DFT results

Y2Se3 (yttrium(III) selenide) (Ia-3, #206) by MACE-MPA-0 (machine-learned potential) (remark: without LO-TO splitting) → highest zone-center phonon frequency 199 cm-1